a shorted capacitor of polar (Pca21) Hf0.5Zr0.5O2 (001) between Ti-ended TiN(111) electrodes, 8 cation planes thick, ordered alloy, at +1% biaxial strain, rock-salt TiN strained to fit the film, abrupt single-domain model, polarization counted from cubic fluorite, at the interface that the polarization points toward by r²SCAN+rVV10 (remark: not checked against measurements; the film reconstructed here) -> distance along the interface normal from the film's last cations to the 1st electrode layer 2.62 angstrom, first-layer buckling of the electrode 0.17 angstrom, QTAIM charge per unit area on the closer half of the electrode 5.35 e/nm², Bader atomic charge averaged over the film's outermost O atoms -1.40 e, maximum height of the film's O atoms above its outermost cation plane 1.51 angstrom